Computed values

When Pd3CuAg2 [Cmmm] is calculated with r2SCAN, the nearest neighbours (Pd–Cu) is 2.63 Å, the nearest neighbours (Pd–Ag) is 2.71 Å and the nearest neighbours (Ag–Ag) is 2.80 Å.

When RbLiPbCl6 [P312] is calculated with r2SCAN+rVV10, the nearest neighbours (Li–Cl) is 2.55 Å, the nearest neighbours (Pb–Cl) is 2.55 Å and the nearest neighbours (Rb–Cl) is 3.24 Å.

When La4GePSe2 [P2/m] is calculated with r2SCAN+rVV10, the nearest neighbours (La–P) is 3.00 Å, the nearest neighbours (La–Ge) is 3.02 Å and the nearest neighbours (La–Se) is 3.11 Å.

We ran r2SCAN+rVV10 on Ba2P3 [P2_1/c] and found that its nearest neighbours (P–P) is 2.23 Å and its nearest neighbours (Ba–P) is 3.13 Å.

We ran r2SCAN+rVV10 on Rb2CaHgBr6 [P2_1/c] and found that its nearest neighbours (Hg–Br) is 2.79 Å, its nearest neighbours (Ca–Br) is 2.86 Å and its nearest neighbours (Rb–Br) is 3.41 Å.

When Hg2OsF8 [P-1] is calculated with r2SCAN, the nearest neighbours (Os–F) is 1.89 Å and the nearest neighbours (Hg–F) is 2.27 Å.

When Na2PtTeO6 [P-31c] is calculated with r2SCAN, the nearest neighbours (Te–O) is 1.96 Å, the nearest neighbours (Pt–O) is 2.01 Å and the nearest neighbours (Na–O) is 2.27 Å.

We ran r2SCAN on BaAgF5 [P-1] and found that its nearest neighbours (Ag–F) is 1.91 Å and its nearest neighbours (Ba–F) is 2.60 Å.

When YSc3 [Cmcm] is calculated with r2SCAN, the nearest neighbours (Y–Sc) is 3.33 Å and the nearest neighbours (Sc–Sc) is 3.34 Å.

When LaFeGe2 [Cmmm] is calculated with r2SCAN, the nearest neighbours (Fe–Ge) is 2.38 Å and the nearest neighbours (La–Ge) is 3.23 Å.

We ran r2SCAN on EuCoGe3 [I4mm] and found that its nearest neighbours (Co–Ge) is 2.26 Å and its nearest neighbours (Eu–Ge) is 3.11 Å.

We ran r2SCAN on Sr2CuAl [Amm2] and found that its nearest neighbours (Cu–Al) is 2.43 Å, its nearest neighbours (Sr–Al) is 3.27 Å and its nearest neighbours (Sr–Cu) is 3.29 Å.

We ran r2SCAN+U on Na3Ce2Cl8 [C2/m] and found that its nearest neighbours (Na–Cl) is 2.74 Å and its nearest neighbours (Ce–Cl) is 2.78 Å.

When SrLaAgTeS2 [Cmcm] is calculated with r2SCAN+rVV10, the nearest neighbours (Ag–S) is 2.53 Å, the nearest neighbours (Ag–Te) is 2.76 Å, the nearest neighbours (La–S) is 2.91 Å and the nearest neighbours (Sr–S) is 3.11 Å.

When BaLaF6 [P-1] is calculated with r2SCAN, the nearest neighbours (F–F) is 1.95 Å, the nearest neighbours (La–F) is 2.30 Å and the nearest neighbours (Ba–F) is 2.55 Å.

We ran r2SCAN on Ir2Sn3 [C2/c] and found that its nearest neighbours (Ir–Sn) is 2.61 Å.

When CuNiGaF6 [P-31c] is calculated with r2SCAN+U, the nearest neighbours (Ga–F) is 1.90 Å, the nearest neighbours (Ni–F) is 2.01 Å and the nearest neighbours (Cu–F) is 2.24 Å.

When RbNpSn2Br8 [P2/m] is calculated with r2SCAN+rVV10, the nearest neighbours (Np–Br) is 2.89 Å, the nearest neighbours (Sn–Br) is 2.89 Å and the nearest neighbours (Rb–Br) is 3.28 Å.

When Pu(BH4)3 [Fm-3c] is calculated with r2SCAN, the nearest neighbours (B–H) is 1.23 Å and the nearest neighbours (Pu–H) is 2.37 Å.

When La2Ni4GeP3 [P-4m2] is calculated with r2SCAN, the nearest neighbours (Ni–Ge) is 2.35 Å, the nearest neighbours (Ni–P) is 2.35 Å and the nearest neighbours (La–Ni) is 3.09 Å.

When C20H16N4O16Pr2 [P-1] is calculated with r2SCAN+rVV10, the nearest neighbours (H–O) is 0.96 Å, the nearest neighbours (N–H) is 1.03 Å, the nearest neighbours (H–C) is 1.08 Å, the nearest neighbours (C–O) is 1.25 Å, the nearest neighbours (N–C) is 1.32 Å and the nearest neighbours (C–C) is 1.39 Å.

When Mn3Co4Si [I4/mmm] is calculated with r2SCAN, the nearest neighbours (Co–Si) is 2.42 Å and the nearest neighbours (Mn–Co) is 2.42 Å.

We ran r2SCAN on K3Be2F8 [R-3m] and found that its nearest neighbours (Be–F) is 1.54 Å and its nearest neighbours (K–F) is 2.65 Å.

We ran r2SCAN on Ba2ScIrO6 [Fm-3m] and found that its nearest neighbours (Ir–O) is 1.97 Å, its nearest neighbours (Sc–O) is 2.10 Å and its nearest neighbours (Ba–O) is 2.88 Å.

When K2(H3PO4)(SeO4) [Pc] is calculated with r2SCAN, the nearest neighbours (H–O) is 1.02 Å, the nearest neighbours (P–O) is 1.48 Å, the nearest neighbours (Se–O) is 1.63 Å and the nearest neighbours (K–O) is 2.71 Å.

When Ba3U2PuO9 [C2/m] is calculated with r2SCAN+U, the nearest neighbours (U–O) is 2.16 Å, the nearest neighbours (Pu–O) is 2.28 Å and the nearest neighbours (Ba–O) is 2.68 Å.

When Ag3Ga8Al2 [C2/m] is calculated with r2SCAN, the nearest neighbours (Ga–Ga) is 2.55 Å, the nearest neighbours (Ga–Al) is 2.57 Å and the nearest neighbours (Ag–Ga) is 2.69 Å.

We ran r2SCAN on La5In3Br [P6_3/mcm] and found that its nearest neighbours (La–Br) is 3.15 Å and its nearest neighbours (La–In) is 3.36 Å.

We ran r2SCAN on NaTlBaO3 [C2/c] and found that its nearest neighbours (Tl–O) is 2.15 Å, its nearest neighbours (Na–O) is 2.29 Å and its nearest neighbours (Ba–O) is 2.82 Å.

When WNiPt [Imm2] is calculated with r2SCAN, the nearest neighbours (W–Pt) is 2.62 Å and the nearest neighbours (W–Ni) is 2.65 Å.

We ran r2SCAN on LuCrO4Cl [C2/m] and found that its nearest neighbours (Cr–O) is 1.61 Å, its nearest neighbours (Lu–O) is 2.24 Å and its nearest neighbours (Lu–Cl) is 2.63 Å.

We ran r2SCAN on Y2AlSn [P2_1/m] and found that its nearest neighbours (Al–Sn) is 2.77 Å and its nearest neighbours (Y–Al) is 3.11 Å.